Within r2SCAN+rVV10, an isolated Mo adatom on Ru(0001) under 1.5% biaxial compressive strain is found to have a distance to the nearest Ru atom (at its lowest site) of 2.33 Å, a height above the clean surface's outermost atom (at its lowest site) of 1.76 Å, a Bader charge (at its lowest site) of 0.52 e, a magnitude of its Hirshfeld spin moment (at its lowest site) of 0.00 μB and an energy in the hcp hollow less that in the fcc hollow of -0.490 eV.
a single Ru adatom on a pseudomorphic Ru bilayer on the Cu(111) surface was studied in DFT-PBEsol (remark: the adatom is partly embedded, or the surface buckles under it; probably depends on the cell's size; functionals disagree on its spin; the added element's arrangement is assumed), where its distance to the nearest Ru atom (at its lowest site) equals 2.46 Å, its height above the clean surface's outermost atom (at its lowest site) equals 1.87 Å, its Bader charge (at its lowest site) equals -0.01 e and its magnitude of its Hirshfeld spin moment (at its lowest site) equals 0.00 μB.
Within r2SCAN+rVV10, a single Ru adatom on a pseudomorphic Ru bilayer on the Ir(111) surface (remark: the added element's arrangement is assumed) is found to have a distance to the nearest Ru atom (at the easiest hop's saddle) of 2.34 Å, a height above the clean surface's outermost atom (at the easiest hop's saddle) of 1.78 Å, a Bader charge (at the easiest hop's saddle) of -0.03 e and a magnitude of its Hirshfeld spin moment (at the easiest hop's saddle) of 1.46 μB.